First-principles data

DFT (r2SCAN) gives N_C at the C core of the 30° Shockley partial dislocation in cubic carborundum (space group F-43m, #216) (Burgers vector 1/6⟨112⟩, line along ⟨110⟩, glide plane (111), core structure: glide set, with its core atoms paired along the line, one defect per 12.3 Å of line) a nearest-neighbour distance of N in the bulk, charge state +1 of 1.91 angstrom and a Löwdin charge of N in the bulk, charge state +1 of -0.86 e.